Simulation summary

Compound; Symmetry; Case; Method; Remark; Result
TaNbRu4Ni2; I4/mmm; -; HISS; without LO-TO splitting; maximum zone-center phonon frequency (no LO-TO splitting) 274 1/cm
MgN6; Fddd; -; DFT-r2SCAN; -; calculated band gap 4.7 eV
YZrIn; I4mm; -; HISS; -; calculated band gap 0.0 eV
AgScZr₂; Pmm2; -; SevenNet-l3i5 (machine-learned potential); -; ΔH_f -0.1 eV/atom
InSbSeTe₂; Cm; -; rVV10; -; average volume per atom 31 Å³ per atom
AlSbSiSe; P3m1; -; HSE06+D3(BJ); -; calculated lowest direct bandgap 1.726 eV
Nb₂S; P4/nmm; -; SCAN+rVV10; -; average volume per atom 17 Å³ per atom
NaLuTe2; P-3m1; -; BEEF-vdW; -; "elastic stiffness constant C13 14.55 GPa; elastic stiffness constant C33 51.10 GPa; elastic stiffness constant C44 16.71 GPa; Poisson's ratio ν_H in the Hill approximation 0.241; polycrystalline longitudinal elastic wave velocity v_l 3.082 km s⁻¹; transverse sound velocity v_t of the polycrystalline aggregate 1.801 km s⁻¹"
Y2LuAlO6; R-3; -; DFT-r2SCAN; -; "min. optical phonon freq. at Γ (imag. as negative) 136.5 1/cm; orientationally averaged electronic relative permittivity ε_r,∞ 3.986; long-wavelength index of refraction (isotropic average) 1.997; refractive index difference n_e − n_o -0.133"
Y₃Ni₂Au; P4/mmm; -; PET-OMat-S (machine-learned potential); without LO-TO splitting; maximum zone-center phonon frequency (no LO-TO splitting) 171 1/cm
AuZn₂Al; I4̄m2; -; DFT-r2SCAN; -; ΔH_f -0.1 eV/atom
Li₂TlAsI₆; R3̄; +2% strain along the [0001] axis, no transverse cell relaxation; DFT-r2SCAN; -; "strain energy per atom 0.663 meV per atom; σ_uniaxial (tensile > 0) 0.277 GPa"
ordered Mg₀.₅Hg₀.₅S; P3m1; +2.25% strain along the [11̄00] axis, no transverse cell relaxation; PET-OMAD-S (machine-learned potential); -; min. optical phonon freq. at Γ (imag. as negative) 22.53 1/cm
SrPb₅Te₆; C2/m; +4.5% biaxial strain parallel to (010); DFT-r2SCAN; -; "lattice parameter a 8.412 angstrom; length of lattice vector b 13.52 angstrom; c 8.407 angstrom; calculated density 6.960 g/cm^3; mean nearest-neighbor separation 3.279 angstrom; shortest Sr–X distance (X in the first shell) 3.351 angstrom"
Ga₂Al₂N₃As; Cm; -; TPSS; -; electronic density of states near the Fermi level (within about 0.2 eV) 0.077 states/eV per atom
Hf₃SiO₈; P4̄3m; -; WC; -; calculated lowest direct bandgap 4.306 eV